{"formula": "orthorhombic Ca1 O4 Ti2", "sg": "Cmcm, no. 63", "case": "tellurium on the titanium site (Te_{Ti}), 1 out of 12", "xc": "HSE06", "remark": "doubtful: the cell isn't fully relaxed", "energy of substitution [eV]": 6.8}